Calculated properties

monoclinic MnIr₂ (C2/m) / PBEsol (remark: not the ground state; doubtful) / Debye temperature ΘD from the average sound velocity: 455.8 K
YGa3Al2N6 (C222) / r²SCAN / Debye temperature ΘD from the average sound velocity: 562.2 K